Computed values

When a short-circuited asymmetric capacitor of tetragonal BaTiO3 (001) (P4mm) on SrRuO3(001) with SrO termination, topped by Al(001) (17 cation planes thick, ending in TiO2, cubic perovskite SrRuO3 and fcc Al strained to fit the film, abrupt single-domain model, polarized away from the top interface, at the interface that the polarization points away from) is calculated with r²SCAN+rVV10 (remark: not checked against measurements; an electrode reconstructed), the areal number density of film O to electrode Al contacts is 12.7 per nm², the minimum d(O–Al) across the interface (film O, electrode Al) is 1.87 Å, the mean contact distance between the film's oxygen and the electrode's aluminum atoms is 1.87 Å, the areal number density of film Ti to electrode Al contacts is 25.4 per nm², the minimum d(Ti–Al) across the interface (film Ti, electrode Al) is 2.91 Å and the mean contact distance between the film's titanium and the electrode's aluminum atoms is 2.91 Å.